Calculated properties

| formula | symmetry | case | method | remark | specific surface energy [J/m²] | measured |
|---|---|---|---|---|---|---|
| PdSi | P213 | (001) surface, 7.3 Å film | DFT (PBEsol) | doubtful: it includes the strain energy of another functional's geometry | 0.81 | - |
| Si3C2Ge | Imm2 | (100) surface, 9.7 Å film | DFT (PBE) | - | 1.27 | - |
| GaCuSSe | Cc | (010) surface, 3.8 Å thick film | DFT (LDA) | doubtful: it includes the strain energy of another functional's geometry | 0.51 | - |
| rutile TiO2 | P42/mnm | (100) surface, 4.6 Å film | DFT (PBE) | - | 0.56 | TiO2 (rutile, P42/mnm): mean surface energy = 2.2 J/m² (calorimetry) |
| AlScY2N4 | R-3m | (11-20) surface, 8.2 Å thick film | SevenNet-0 (machine-learned potential) | - | 1.79 | - |
| MoSi | P213 | (001) surface, 9.8 Å thick film | SevenNet-0 (machine-learned potential) | - | 1.68 | - |
| Zn2CdMgS4 | Cm | (010) surface, 9.8 Å thick film | DFT (LDA) | doubtful: it includes the strain energy of another functional's geometry | 0.63 | - |
| MgCd2C3N6 | C2/m | (010) surface, 15.5 Å film | SevenNet-0 (machine-learned potential) | - | 0.37 | - |
| WRuO4 | Cmmm | (100) surface, 13.6 Å film | DFT (PBE) | - | 1.23 | - |
| Al4P3As | R3m | (11-20) surface, 5.9 Å thick film | SevenNet-l3i5 (machine-learned potential) | - | 0.88 | - |
| Si2CN4 | Aea2 | (100) surface, 5.5 Å thick film | DFT (PBEsol) | - | 1.34 | - |
| Ge2Sb2Te5 | Cm | (010) surface, 6.0 Å film | DFT (PBEsol) | - | 0.18 | - |
| InHg2 | I4/mmm | (100) surface, 3.7 Å thick film | PET-OMat-S (machine-learned potential) | - | 0.30 | - |
| Rh2YSi2 | I4/mmm | (100) surface, 8.0 Å thick film | DFT (LDA) | doubtful: it includes the strain energy of another functional's geometry | 2.37 | - |
| TaTiGe2 | Amm2 | (010) surface, 9.0 Å thick film | DFT (PBEsol) | - | 1.84 | - |
| L10 ZnNi | - | (110) surface, 9.6 Å thick film | DFT (PBE) | - | 1.59 | - |
| AuSbTe2 | R3m | (11-20) surface, 4.1 Å film | PET-OMAD-S (machine-learned potential) | - | 0.40 | - |
| Ag | Fm-3m | (001) surface, 4.1 Å film | SevenNet-0 (machine-learned potential) | - | 0.87 | Ag (Fm-3m): mean surface energy = 1.14 J/m² (crystal-vapour) |
| RbScO2 | P63/mmc | (11-20) surface, 4.9 Å film | SevenNet-l3i5 (machine-learned potential) | - | 0.79 | - |
| VSe | P63/mmc | (10-10) surface, 15.8 Å thick film | SevenNet-l3i5 (machine-learned potential) | - | 0.57 | - |
| alpha-cristobalite-like CO2 | P41212 | (100) surface, 8.2 Å film | DFT (LDA) | doubtful: it includes the strain energy of another functional's geometry | 0.43 | - |
| hexagonal BiNa3 | P63/mmc | (0001) surface, 14.4 Å thick film | WC | doubtful: it includes the strain energy of another functional's geometry | 0.26 | - |
| NbTaAsP | Imm2 | (010) surface, 3.4 Å thick film | DFT (PBE) | - | 1.77 | - |
| rocksalt CsI | - | (001) surface, 15.3 Å thick film | SevenNet-0+D3(BJ) (machine-learned potential) | - | 0.11 | - |